Simulation summary

Task: estimate the DFT-LDA result for orthorhombic AsKLi2 (space group Pmmn, No. 59).
Answer: E_form -0.7 eV/atom

Q: What does r2SCAN meta-GGA give for the (11-20) facet of rhombohedral AgCu2Sr (space group R3m, No. 160) (8.6 Å thick layer)?
A: The surface energy γ is 0.9 J m⁻².

Task: estimate the HSE06 hybrid DFT result for a neutral interstitial hydrogen atom (H_i) in tetragonal BRh2RuSc (space group P4/mmm, No. 123) (30-atom supercell, referenced to the pure elements) (remark: doubtful: it includes the strain energy of another functional's geometry).
Answer: E_f -0.6 eV

Task: estimate the PBEsol+D3(BJ) result for the (100) facet of tetragonal ClSbSr4Te2 (space group I4/mmm, No. 139) (6.5 Å thick layer).
Answer: valence band maximum below the vacuum level 3.6 eV

Task: estimate the TM result for indium-site titanium (TiIn) in rhombohedral Al3InP4 (space group R3m, No. 160) (on 1 of 4 sublattice sites).
Answer: total magnetization of the cell 1 Bohr magnetons and maximum spin magnetic moment on a single atom 0.721 Bohr magnetons

Task: estimate the HSE12s result for the (110) surface of PtCu2Al (space group F-43m) (6.3 Å film).
Answer: calculated band-gap energy 0.0 eV

Q: What does r²SCAN+D3(BJ) give for a 2D form of monoclinic Hf2Te6V (space group C2/m, No. 12) (2-layer) (remark: doubtful)?
A: The average DOS within approximately ±0.2 eV of the Fermi level is 0.337 states/eV per atom.

Q: What does GGA-PBEsol give for gallium-site mercury (HgGa) (5-fold site) in orthorhombic AlGa3La2Rh4 (space group C222, No. 21) (on 1 of 9 sublattice sites)?
A: The average DOS within approximately ±0.4 eV of the Fermi level is 0.546 states/eV per atom.

Q: What does SCAN+rVV10 give for oxygen-site sulfur (SO) (next to 4 Ca and 2 Sr) in monoclinic Ca4O5Sr (space group C2/m, No. 12) (on 1 of 15 sublattice sites) (remark: doubtful: it includes the strain energy of another functional's geometry)?
A: The substitution energy is 3.2 eV.

Task: estimate the r2SCAN meta-GGA result for HfTa2Zr3GaBi2 (space group Amm2).
Answer: mean Ta–neighbor distance (12 nearest neighbors) 3.080 Å

Task: estimate the PET-OMat-S (machine-learned potential) result for Nb substituting for Ta in TaWMoCo9 (space group R3m) (1 in 4).
Answer: substitution energy 0.3 eV

Task: estimate the GGA-PBEsol result for TaRh (space group P4/mmm).
Answer: bulk modulus 262 GPa